Simulation summary

## clean TiN(100) surface after addition of 1.4 H/nm², recoil ejection of TiH from the surface, 8.95 eV of recoil energy imparted along the outward normal to the entire TiH moiety, attached via 5 Ti–N bonds with its Ti lying 1.75 Å beneath the topmost atom, 0.71 nm² simulation cell, 0 K, single run
r2SCAN molecular dynamics results
TiH displacement along the outward normal at t = 8.8 fs: 0.510 Å
TiH displacement along the outward normal at t = 19.3 fs: 1.07 Å
TiH displacement along the outward normal at t = 29.8 fs: 1.53 Å
TiH displacement along the outward normal at t = 43.3 fs: 2.00 Å
TiH displacement along the outward normal at t = 62.8 fs: 2.51 Å
TiH displacement along the outward normal at t = 88.3 fs: 3.02 Å